At the r2SCAN meta-GGA level, ordered Ga$_{0.75}$Al$_{0.25}$As$_{0.5}$Sb$_{0.5}$ (Cmm2) shows a lattice constant a of 8.354 Å, a lattice constant b of 8.356 Å and a lattice constant c of 5.917 Å.

According to AM05, Mg2Ni3Si (R-3m) has a density of states within about 0.4 eV of the Fermi level of 0.447 states/eV per atom.

According to SevenNet-0 (machine-learned potential), N substituting for O (site 1 of 6) in KNaNb2O6 (Pm) (1 in 24) has a substitution energy of 4.65 eV.

At the r2SCAN meta-GGA level, a Ru$_\text{Ag}$ center (4-fold site) in Ag$_6$SiSO$_8$ (I4$_1$/amd) (1-in-12 replacement) shows a lattice constant a of 6.878 Å, a lattice constant c of 18.35 Å, a mean distance from the doped site to its 4 nearest neighbours of 2.341 Å and a change in volume per atom of 0.025 %.

According to DFT (PBEsol), a WSb$_2$S(110) slab (C2/m) (t$_{film}$ = 15.6 Å) has a work function of 4.43 eV.

At the r2SCAN meta-GGA level, a Ga$_\text{Cd}$ center in ordered Cd$_{0.25}$Hg$_{0.75}$S$_{0.25}$Te$_{0.75}$ (Pmm2) (1-in-4 replacement) shows a substitution energy of 0.66 eV.

According to r2SCAN meta-GGA, an ordered Mg$_{0.2}$Zn$_{0.8}$Se$_{0.8}$Te$_{0.2}$(010) slab (Imm2) (t$_{film}$ = 4.1 Å) has an electron affinity of 3.18 eV.

At the WC level, a Sc$_2$Te$_3$(010) slab (P2$_1$/m) (t$_{film}$ = 10.1 Å) (remark: doubtful: it includes the strain energy of another functional's geometry) shows a surface energy of 0.66 J/m².

According to MACE-MPA-0 (machine-learned potential), VRuRhZn (F-43m) (remark: without LO-TO splitting) has a highest zone-center phonon frequency of 226 cm⁻¹.

At the r2SCAN+D3(BJ) level, a two-dimensional crystal of TiS$_2$ (P6$_3$mc) (1 monolayer) shows a calculated smallest direct gap of 0.628 eV.

At the r2SCAN meta-GGA level, a Co$_\text{Cu}$ center in La$_2$Cu$_2$O$_5$ (Pbam) (1-in-8 replacement) shows a lattice constant a of 5.477 Å, a lattice constant b of 10.49 Å, a lattice constant c of 3.892 Å, a mean distance from the doped site to its 4 nearest neighbours of 1.956 Å and a change in volume per atom of 0.524 %.

At the DFT (PBEsol) level, Ba$_2$NbSnO$_6$ (Fm$\bar{3}$m) shows a calculated band gap of 0.00 eV.

At the PET-OMat-S+D3(BJ) (machine-learned potential) level, ordered Li$_{0.5}$Na$_{0.5}$PbBr$_{0.5}$Cl$_{2.5}$ (P1) shows a transverse speed of sound in a polycrystal of 1.353 km/s and an elastic Debye temperature of 151.2 K.

According to r2SCAN meta-GGA, a S$_\text{O}$ center in Sc$_3$PdO (Cmcm) (1-in-6 replacement) has a substitution energy of 2.81 eV.

According to DFT (PBEsol), a Ru$_\text{Rh}$ center (site 1 of 2) in La$_8$Rh$_5$Co (I$\bar{4}$) (1-in-10 replacement) has a substitution energy of 1.21 eV.

According to HSE06 hybrid DFT, KScSeS (C2/m) has a calculated band gap of 2.49 eV.

At the vdW-DF-cx level, Sr$_9$LaPd$_4$In$_2$ (P1) (near configuration) shows a density of states within about 0.4 eV of the Fermi level of 0.633 states/eV per atom.

At the r2SCAN meta-GGA level, Nb$_3$W$_4$Mo$_4$ (C2/m) shows a shortest distance between two atoms of 2.718 Å.

According to r2SCAN meta-GGA, a neutral Pt vacancy (site 2 of 4) in Sc2VPt9 (P4/mmm) (24-atom cell) has a density of states within about 0.4 eV of the Fermi level of 0.581 states/eV per atom and a spin polarisation near the Fermi level of 21.60 %.

At the HSE06 hybrid DFT level, a Ni$_5$Ga$_6$(001) slab (Immm) (t$_{film}$ = 11.9 Å) shows a calculated band gap of 0.00 eV.

At the HISS level, NbV$_2$Ga$_2$ (C2/m) shows a density of states within about 0.4 eV of the Fermi level of 0.391 states/eV per atom.

According to LAK, a TaRuAu(110) slab (I4mm) (t$_{film}$ = 11.7 Å) has a work function of 4.70 eV.

According to r2SCAN+SOC, Bi substituting for Sn in TiRuIrSn (I-4m2) (1 in 8) has a density of states within about 0.4 eV of the Fermi level of 0.341 states/eV per atom.

At the DFT (PBEsol) level, BaAu2GeTe4 (I222) (remark: doubtful: it relaxed to a cell whose proportions differ from the given one's by over 8%) shows a formation energy of -0.47 eV per atom.

According to HSE06 hybrid DFT, Be$_4$CdTe$_5$ (I$\bar{4}$m2) has a formation energy of -0.48 eV per atom.

According to HSE12s, a CrMnSb$_2$O$_8$(100) slab (Cmmm) (t$_{film}$ = 9.6 Å) (remark: not the ground state; doubtful: it includes the strain energy of another functional's geometry) has a surface energy of 2.49 J/m².

At the r2SCAN+D3(BJ) level, Ti$_3$TeSe$_2$ (C2/m) shows a formation energy of -1.09 eV per atom.

At the MACE-MPA-0 (machine-learned potential) level, TaMnGe (P$\bar{6}$2m) shows a formation energy of -0.31 eV per atom.

At the r2SCAN meta-GGA level, a Cs$_4$RhO$_4$(100) slab (I4/m) (t$_{film}$ = 8.6 Å) (remark: not the ground state) shows an electron affinity of 1.02 eV.

At the DFT (PBEsol) level, a Ge$_\text{In}$ center in Mg$_2$Ni$_3$In$_3$ (P6$_3$/mcm) (1-in-12 replacement) shows a substitution energy of -0.25 eV.

At the DFT (PBEsol) level, a MoReS$_2$Te$_2$(110) slab (Imm2) (t$_{film}$ = 15.0 Å) shows a density of states within about 0.2 eV of the Fermi level of 0.339 states/eV per atom.

At the BEEF-vdW level, a neutral Co-on-V antisite in V6RhCo (Pm-3) (32-atom cell) shows a density of states within about 0.4 eV of the Fermi level of 1.128 states/eV per atom.